Simulation summary

DFT-HSE06 gives HgGa2O4 (Fd-3m) a calculated band gap of 2.20 eV.
DFT-HSE06 predicts that ordered Sc₀.₂₅Ga₀.₇₅N (No. 63) (carriers: holes) has a m_h* in the lightest direction (HSE06) of 0.88 mₑ, a HSE06 hole effective mass along the heaviest direction of 2.51 mₑ, an assured hole DOS mass m_dh calculated with the HSE06 hybrid functional of 1.47 mₑ, a valence band complexity factor N_v*K* from HSE06 of 3.5, an assured N_v*K* for holes (HSE06) of 1.1 and a minimum same-k energy spacing between the topmost valence band and the next near the valence band maximum in HSE06 of 0.01 eV.
r2SCAN+rVV10 predicts that CsTa(PO₄)₂ (No. 147) has a ρ_calc of 4.32 g/cm3, an energy above the convex hull of competing phases of -23 meV/atom and a cohesive energy per atom of 5.97 eV per atom.
DFT-r2SCAN gives ScSn₂(21-31) surface (No. 180) a specific surface energy of 0.82 J/m².